Calculated properties

BaZrO3 (perovskite), pseudomorphic (110) layer, in-plane strain εxx = εyy = 0%, P-1, pseudocubic axes b ≥ a, one domain, constant-strain conditions at 0 K by PBEsol (remark: not checked against measurements; its symmetry isn't settled) → mean static permittivity 55.9, static permittivity normal to the film 53.9, static permittivity along a 55.6, static permittivity along b 52.4, static permittivity along c 59.7
reaction Al(acac)(CH3)* → Al(acac)* + CH3* on Ru(0001), acac: acetylacetonate by optB88-vdW//rev-vdW-DF2 (remark: this method puts whole depositions too far uphill) → reaction energy (each species adsorbed separately) 0.33 eV
C at the coincidence interface of Cu(111) with Si-terminated 3C-SiC(111), one solute atom per 0.72 nm², matched at 13:9 surface cells, rotated by 13.9°, SiC strained by -1.4% and -1.4% by r2SCAN (remark: not checked against measurements; an idealized interface, with no sites tried inside the SiC; the conductor would break within itself first) → free-surface segregation energy from an interstitial site in bulk Cu (negative if bound) (solute on the Cu fracture surface) -0.30 eV
gas-phase reaction in which CH3CH2I adds oxidatively to the acetylacetonato complex Ir(acac)(CO) to produce Ir(C2H5)(acac)I(CO), acac: acetylacetonate by PBE0-D3(BJ)//ωB97X-D3(BJ) (remark: the same calculation in ωB97M-V missed its lab check on transition metals' reaction enthalpies) → reaction enthalpy at 298 K -239.7 kJ/mol
amorphous In-Ga-Zn oxide (In:Ga:Zn = 5:1:3), In atom (bonded to 5 O; 3.11 Å from the defect) at interstitial H (charge -1; as a hydroxyl; nearest metals Zn at 2.6 Å, In at 2.8 Å, In at 2.9 Å, In at 3.1 Å and In at 3.1 Å) by LAK on r2SCAN geometries (remark: such values missed their lab check, which had only other elements; a learned potential made the glass; metals trap two of the electrons, and in HSE06 such forms are almost never as stable as charge +1; includes a lasting rearrangement of the glass) → quadrupole coupling C_Q of ¹¹⁵In 376 MHz
the gas-phase dissociative ionization e⁻ + SnCl3(OSiH3) → SnCl3⁺ + SiH3O + 2 e⁻ by PBE0-D3(BJ)//ωB97X-D3(BJ) (remark: not checked against measurements) → thermochemical threshold energy at 0 K 12.29 eV
Si(110) with a single hydrogen atom chemisorbed on each first-layer silicon atom, etch step (*Si)(*SiH)2SiH + HF(g) + NH3(g) → (*Si)(*SiH)2SiF + H2(g) + NH3(g) (HF replacing H, with NH3 as the proton's relay), 1.25 nm² slab model by RPBE//r2SCAN+rVV10 (remark: not checked against measurements) → co-adsorption energy of both molecules before reaction (negative if bound) -0.45 eV, reaction energy (from the separated reactants to the separated products) -0.85 eV, reaction energy (from the separated reactants to the adsorbed products, before desorption) -0.74 eV, desorption energy of both gaseous products -0.11 eV
monoclinic Ga2O3, Hg at the Ga position, ground-state configuration in each charge state by r2SCAN (remark: the supercell may bias an open shell's anisotropy; not checked against measurements) → slope of the formation energy with tensile biaxial strain in the (001) plane (charge 0) -195 meV/%, slope of the formation energy with tensile strain under uniaxial stress along [100] (charge 0) -13 meV/%